DFT results

2H-CuGaO2 [P63/mmc], +0.5% biaxial strain in the (11-20) plane; DFT-LDA; lattice constant a: 2.950 Å; lattice constant c: 11.38 Å; density: 6.429 g/cm³; mean distance to the nearest neighbour: 1.868 Å; shortest distance from Ga to its first shell of neighbours: 1.975 Å; longest distance from Ga to its first shell of neighbours: 1.984 Å; vs expt.: unstrained CuGaO2 (R-3m): density = 6.034 g/cm³ (X-ray)
MgHgS10 [C2/m]; PBE+D3(BJ); lattice constant a: 8.917 Å; lattice constant b: 7.984 Å; lattice constant c: 7.795 Å; density: 3.436 g/cm³; mean distance to the nearest neighbour: 2.155 Å; β of the conventional cell: 108.2 °
MgRu6As2P2 [Amm2]; DFT (PBE); lattice constant a: 3.635 Å; lattice constant b: 7.062 Å; lattice constant c: 12.46 Å; density: 8.748 g/cm³; mean distance to the nearest neighbour: 2.441 Å; shortest distance from Mg to its first shell of neighbours: 2.831 Å
GdPt2AgZn2 [Imm2], -1.2% biaxial strain parallel to (001); DFT (PBE); lattice constant a: 5.198 Å; lattice constant b: 5.499 Å; lattice constant c: 7.315 Å; density: 12.49 g/cm³; mean distance to the nearest neighbour: 2.722 Å; shortest distance from Zn to its first shell of neighbours: 2.592 Å